Within PBEsol, beta-U$_3$O$_8$ is found to have a formation energy from the elements of -3.1 eV atom⁻¹. Experimentally, U3O8 (α, Amm2) has a formation enthalpy of -854.1 kcal/mol, or -3.367 eV/atom (298 K, combustion calorimetry).
Within HSE06, Ni$_3$RhPt$_2$ [P3m1] is found to have a formation energy from the elements of -0.1 eV atom⁻¹.
USnS [P4/nmm] was studied in MACE-MPA-0 (machine-learned potential), where its formation energy from the elements equals -0.8 eV atom⁻¹.
Within OFR2, FeRhPtNi [Pmmm] (remark: doubtful: it includes the strain energy of another functional's geometry) is found to have a formation energy from the elements of -0.1 eV atom⁻¹.
Within PBEsol, SrYAuS$_3$ [Cmcm] is found to have a formation energy from the elements of -1.6 eV atom⁻¹.
Within MACE-MPA-0 (machine-learned potential), Ti$_5$Ga [Cmmm] is found to have a formation energy from the elements of -0.2 eV atom⁻¹.
Within PET-OMAD-S (machine-learned potential), TiGeSe [P4/nmm] is found to have a formation energy from the elements of -0.9 eV atom⁻¹.
SnPbC2 [P3m1] was studied in MACE-MPA-0 (machine-learned potential) (remark: doubtful: it includes the strain energy of another functional's geometry), where its formation energy from the elements equals 1.2 eV atom⁻¹.
AgHF2 [P63/mmc] was studied in RPA@r²SCAN, where its formation energy from the elements equals -1.3 eV atom⁻¹.
Within r²SCAN, Mg5PdIn [P4/mmm] is found to have a formation energy from the elements of -0.3 eV atom⁻¹.
Within r²SCAN+D3(BJ)-ATM, C$_{12}$H$_{16}$CdN$_2$S$_8$ [C2/m] is found to have a formation energy from the elements of -0.1 eV atom⁻¹.
Sc$_2$Rh$_4$PbAl [P4/mmm] was studied in vdW-DF3-opt1, where its formation energy from the elements equals -0.9 eV atom⁻¹.
Within HSE06, FePt3Pd3 [Cm] (remark: doubtful: it includes the strain energy of another functional's geometry) is found to have a formation energy from the elements of -0.2 eV atom⁻¹.
Within PBEsol, Ga$_5$Al$_2$P$_4$Sb$_3$ [R3m] is found to have a formation energy from the elements of -0.2 eV atom⁻¹.
Zn$_2$CdO$_3$ [Cmc2$_1$] was studied in PBEsol, where its formation energy from the elements equals -1.3 eV atom⁻¹.
Within r²SCAN, Au$_2$AgSn$_4$ [R$\bar{3}$m] is found to have a formation energy from the elements of 0.0 eV atom⁻¹.